{"formula": "PdPt6La2B", "sg": "R-3m, no. 166", "case": "Y atom occupying a La lattice site, 1 in 8", "xc": "DFT-PBEsol", "electronic DOS in a window of about ±0.4 eV centered on the Fermi energy [states/eV per atom]": 0.526}
{"formula": "GaNi2La2", "sg": "C2/c, no. 15", "xc": "PET-OMat-S (machine-learned potential)", "V/N [Å³/atom]": 21}